First-principles data

crystal, case, theory, remark, molecular adsorption energy (negative if bound) [eV]
"Ge(100)-(2×1), with one H on each dimer atom", "methylsilane adsorbed, 1.28 nm² cell", optB88-vdW//r2SCAN+rVV10, not checked against measurements, -0.32